First-principles data

[AM05] antiperovskite Sr3SnO in Pm-3m, -3% biaxial strain in the (001) plane, other dimensions held: R(589 nm) = 39.11 %, real refractive index (589 nm) = 3.340, extinction coefficient κ (λ = 589 nm) = 1.762, real refractive index (193 nm) = 0.956, extinction coefficient κ (λ = 193 nm) = 1.412
[DFT (r2SCAN)] Al₅N₃As₂ in I4/mmm: R(589 nm) = 24.68 %, extinction coefficient κ (λ = 589 nm) = 0.744, real refractive index (193 nm) = 1.864